DFT results

When a Ga vacancy near the interface of Al2O3 on GaN(0001) (1.6 Å deep in GaN from interface 2, the N-polar (0001̄) face of GaN in contact with Al₂O₃, 4-fold N coordinated) is calculated with TASK (remark: one site in one model; a metastable level in HSE06; the same calculation in HSE06 missed its lab check), the defect transition level (0/-1) above E_V of GaN is 0.84 eV.